Crystal & Space group & System & Theory & Result \\
\hline
CoNb₁₀Rh & C2/m, no. 12 & +3% biaxial strain in the (100) plane & HSE06 & DOS within ~0.4 eV of E_F 0.731 states/eV per atom; strain energy 24.25 meV atom⁻¹; mean in-plane stress (negative in compression) 7.171 GPa \\
Cu₂Ga₆Ti₃Zn & C2/m, no. 12 & - & PBEsol & DOS within ~0.4 eV of E_F 0.361 states/eV per atom; G_Hill 79.03 GPa; E_Hill 196.6 GPa; highest zone-center phonon frequency of the computed cell 299.9 1/cm; mixing energy relative to TiZnGa₂ and TiCuGa₂ in the P4/mmm structure -8.501 meV atom⁻¹; Poisson's ratio (Hill) 0.244 \\
Ba9Te2Se & C2/m & - & HSE06 & DOS within ~0.4 eV of E_F 1.027 states/eV per atom \\
Al₄PdSi & I4₁/amd, no. 141 & - & r2SCAN & DOS within ~0.4 eV of E_F 0.250 states/eV per atom \\
VTaNbC3 & C2 & - & r2SCAN & DOS within ~0.4 eV of E_F 0.454 states/eV per atom \\
Ga7NSb6 & R3m & - & HSE06 & DOS within ~0.4 eV of E_F 0.080 states/eV per atom \\
Mg₃Pb₄S₇ & R3̄m, no. 166 & +2.25% uniaxial strain along [0001], other dimensions held & PBEsol & DOS within ~0.4 eV of E_F 0.051 states/eV per atom; strain energy 3.903 meV atom⁻¹; uniaxial stress (tension positive) 2.489 GPa \\
Ir₂Ta & P2/m, no. 10 & - & PBEsol & DOS within ~0.4 eV of E_F 0.502 states/eV per atom \\